DFT results

monoclinic Br3 F2 H1 I3 Sc3 (space group #8) by r2SCAN+D3(BJ) => mean distance from H to its 3 nearest neighbours 2.129 Å, mean distance from F to its 3 nearest neighbours 2.215 Å